Compound & Space group & Functional & Magnetic moment [μ_B/atom] \\
\hline
Np3Si2 & P4/mbm & r2SCAN meta-GGA & 2.74 \\
Na3Pd5F12 & C2/m & r2SCAN meta-GGA & 0.15 \\
Ca2TiIr3 & P6_3/mmc & r2SCAN meta-GGA & 0.00 \\
ScHf4Fe5 & P4/mmm & r2SCAN meta-GGA & 0.00 \\
RbCaCrO4 & P2_1/m & r²SCAN+U & 0.14 \\
NiIn2PuO8 & C2/m & r²SCAN+U & 0.00 \\
Zr3MnFe8 & R3m & r2SCAN meta-GGA & 1.57 \\
SrLaNiO4 & I4mm & r²SCAN+U & 0.14 \\
VSbSe3 & Pnma & r²SCAN+rVV10 & 0.40 \\
Ag2Ni3F8 & C2/m & r²SCAN+U & 0.46 \\
eight-layer shifted hexagonal perovskite Ba8CoNb6O24 & - & r²SCAN+U & 0.08 \\
K3NpCl7 & Cm & r²SCAN+rVV10 & 0.27 \\